Computed values

N-ended tungsten carbide-type TaN(0001)–Ag(111) interface by r²SCAN+rVV10 -> separation work 1.83 J/m^2, min(W_sep, 2γ_metal) 1.83 J/m^2, wetting angle θ 61 °, separation between the metal and substrate slabs 2.02 Å
P63mc MgTe(11-20) on P42/nmc ZrO2(001) by r²SCAN+rVV10 -> ideal work of separation (W_sep) 0.80 J/m^2, minimum atom–atom distance between film and substrate 1.95 Å, interfacial dipole 0.30 eV
Al in place of Ge at the interface of TiGe2(010) on Ge(001), 1.24×10¹⁴ per cm² by HSE06 (remark: an idealized interface; the same calculation in r2SCAN failed its lab check) -> change in the conduction-band Schottky barrier with dopant segregation (doped − undoped) 0.11 eV
W3Be/a-ZrO2 gate stack by r2SCAN (remark: a learned potential made the glass; this method failed a lab check: effective work function on HfO₂) -> effective workfunction Φ_eff 4.048 eV
ZnSe0.25S0.75/Ga0.5Al0.5P heterostructure (substrate: GaP(110)) by HSE06 + spin-orbit coupling (remark: this method failed a lab check: barrier for electrons) -> conduction band offset E_c(Ga0.5Al0.5P) − E_c(ZnSe0.25S0.75) -0.175 eV
Zn3P2(001) (P4_2/nmc) on a Ga2AsP(001) (P-4m2) [zincblende (100)] substrate by r²SCAN+rVV10 -> ideal work of separation (W_sep) 0.92 J/m^2, minimum atom–atom distance between film and substrate 2.36 Å, interfacial dipole 0.01 eV
BiSc0.75Al0.25O3/NaSb0.5Nb0.5O3 heterostructure (substrate: SrTiO3(001)) by a dielectric-dependent hybrid + spin-orbit coupling -> valence band offset E_v(BiSc0.75Al0.25O3) − E_v(NaSb0.5Nb0.5O3) 1.355 eV, computed energy gap of BiSc0.75Al0.25O3 3.411 eV, computed energy gap of NaSb0.5Nb0.5O3 4.694 eV
Im-3m Cr(110) on P3121 B2O3(01-11) by r²SCAN+rVV10 with HSE06 band edges (remark: this method failed a lab check: a barrier's change between two metals on one substrate) -> n-type SBH 3.02 eV, p-type SBH 5.49 eV
P21/m MoTe2(001) on P63/mmc InGaO3(10-12) by r²SCAN+rVV10 (remark: this method failed a lab check: work of separation) -> ideal work of separation (W_sep) 0.45 J/m^2
ScB2 on Ge(110) by r²SCAN with HSE06 band edges (remark: this method failed its lab check) -> n-type SBH 0.49 eV, p-type SBH 0.16 eV
SrHfO3(010) (Pnma) on a Fe(100) (Im-3m) substrate by r²SCAN+rVV10 (remark: this method missed its lab check) -> out-of-plane static dielectric constant of the film 28.4
a-La0.7Si0.3O1.2N0.3/GaN insulator-semiconductor interface by r2SCAN (remark: a learned potential made the glass) -> density of the dielectric 5.351 g/cm³, optical dielectric constant of the insulator 4.065